Crystal  Space group  Theory  Remark  ΔE_f [eV per atom]
Li4S3OH4  Pm  DFT-LDA  doubtful: it includes the strain energy of another functional's geometry  -1.1
Zr2Fe  Cmcm  DFT-LDA  doubtful: it includes the strain energy of another functional's geometry  -0.1
Zr2Au3In2  R-3m  r²SCAN  -  -0.4
ordered ScCuSTe0.5Se0.5  Cm  optB88-vdW  doubtful: it includes the strain energy of another functional's geometry  -1.2
WMoRhPt  Pmmm  GGA-PBEsol  -  -0.3
Ta3N2  R-3c  r²SCAN  -  -1.1
ordered Cs0.5Rb0.5AuTeSe2  C2  r2SCAN+D3(BJ)-ATM  -  -0.6
GaAlNSb  R3m  HSE  -  -0.2
KBaAs  F-43m  GGA-PBEsol  -  -0.8
Ti2NbRhAl4  Pmmm  LAK  doubtful: it includes the strain energy of another functional's geometry  -0.6
CoCuSn4  P4/mmm  rMS-RPBEl  -  -0.1
TiTa5C3  R3  SG4  -  -0.7
Cd4SnS5  Imm2  GGA-PBEsol  -  -0.5
Ta2Ru2CN3  Pmm2  HSE  doubtful: it includes the strain energy of another functional's geometry  -0.3
ScYTl2Te3S  Pm  r²SCAN  -  -1.3
ordered CdGeP1.5Sb0.5  C2  HSE  -  -0.1
ZrMo2B2  I4/mmm  SevenNet-0 (machine-learned potential)  -  -0.4
BaAgC2  P4/mmm  PBEsol+D3(BJ)  -  1.5
ordered Si0.125Ge0.875  R3  WC  doubtful: it includes the strain energy of another functional's geometry  0.1
La2GaNiO6  R-3  GGA-PBEsol  -  -2.5
ScCu4ZnAl2  P4/mmm  MACE-MPA-0 (machine-learned potential)  -  -0.2
Cd6SeTe5  P-4m2  optB86b-vdW  doubtful: it includes the strain energy of another functional's geometry  -0.4
Ga2SeI4  I4/mmm  PET-OMAD-S (machine-learned potential)  -  -0.2
NbAgCo4  F-43m  GGA-PBEsol  -  0.0